{"compound": "am-InGaZnO₄", "system": "O atom (bonded to 3 In and 1 Zn at 2.13 to 2.18 Å), quenched, defect-free, sample ID 1", "method": "r²SCAN", "remark": "such values missed their lab check; a learned potential made the glass", "nuclear quadrupole coupling constant C_Q of ¹⁷O [MHz]": 2.53, "electric-field-gradient (EFG) asymmetry η": 0.69}
{"compound": "α-quartz SiO₂(0001) surface at a geminal hydroxyl coverage of 9.7 nm⁻²", "system": "C atom (bonded to 2 H, C and Al; one of 3 alike) of intact adsorbed AlEt3, 0.70 nm⁻² coverage", "method": "r2SCAN on r2SCAN+rVV10 geometries", "ground-state Bader charge of C [e]": -0.59, "Bader charge on C in the core-hole state, including the charge of the hole [e]": -1.31, "core-hole-induced increase in the adsorbate's Bader electron count (overestimates CT)": 0.07, "initial-state C 1s CLS range over like atoms (max − min) [eV]": 0.44}
{"compound": "amorphous HfO2 with 6.7 OH per nm²", "system": "reaction O-H* + HfCp2Me2 → O-Hf(C5H5)Me2* + CpH (HfCp2Me2 = bis(cyclopentadienyl)dimethylhafnium), 1.19 nm² cell, gas at 10 Pa", "method": "transition-state theory on r2SCAN+rVV10", "remark": "this method missed its lab check on sticking probabilities; one patch of a glass that a learned potential made; with estimated vibrations", "log₁₀ of the Arrhenius prefactor for the surface reaction starting from the adsorbed state, in s⁻¹, at 250 °C": 11.3, "log10(k/s⁻¹) from the adsorbed state at 250 °C": 0.0}
{"compound": "Ru (0001), bare", "system": "reaction HfCp(NMe2)3 → C11H22HfN3* + H* (by C-H scission; HfCp(NMe2)3 = (cyclopentadienyl)tris(dimethylamido)hafnium) at a full inhibitor layer of butanal (bound by butanal → C4H7O* + ½ H2; 3.8 per nm²), surface cell area 1.57 nm²", "method": "r2SCAN+rVV10", "remark": "an unconfirmed saddle", "Bader charge on the reacting Ru atom in the transition state [e]": 0.03, "Bader charge on the reacting C atom in the transition state [e]": 0.57, "Bader charge on the reacting H atom in the transition state [e]": -0.19}
{"compound": "isolated Ru adatom on Mo(110) whose top layer contains Mg at a fraction of 1/4", "method": "transition-state theory on RPBE with r2SCAN+rVV10's prefactor", "remark": "not checked against measurements; the added element's arrangement is assumed; the prefactor is assumed, and may be tenfold off", "adatom-surface atom exchange rate per path at 25 °C [s⁻¹]": 8.7e-16, "adatom-surface atom exchange rate per path at 100 °C [s⁻¹]": 2.9e-10, "adatom-surface atom exchange rate per path at 250 °C [s⁻¹]": 0.00055, "adatom-surface atom exchange rate per path at 400 °C [s⁻¹]": 1.7}